4H-SiC [P63mc], Cl on C's site next to Ga on Si's site, 4H polytype, charge -1, spin 1/2, on the hexagonal site of C and the hexagonal site of Si, about C1 symmetry, nucleus: Cl with 2 Si at 2.15 to 2.45 Å and 1 Ga at 2.32 Å, part of the defect, 2.45 Å from the atom with the most spin; r2SCAN on HSE06 geometries (remark: the isotropic part lacks core polarization; in a test radical the isotropic part was over 25% off the all-electron value); ³⁵Cl isotropic hyperfine coupling constant 16.4 MHz; anisotropic HFCC b for ³⁵Cl (A∥ = a_iso + 2b) 2.49 MHz